Computed values

Calculations on the bond scission of adsorbed CH2C(CH)CH2 that gives CH2CCH* and CH2* on the Al-terminated (10-11) surface of Ni2Al3 with harmonic transition-state theory on rev-vdW-DF2 (remark: this method missed its lab check on barriers) yield a log10 of the forward rate constant in s⁻¹ (200 °C) of -3.9, a log10 of the forward rate constant in s⁻¹ (300 °C) of -0.9, a log10 of the forward rate constant in s⁻¹ (400 °C) of 1.2 and a log10 of the backward rate constant in s⁻¹ (300 °C, per site at unit coverages) of -2.1.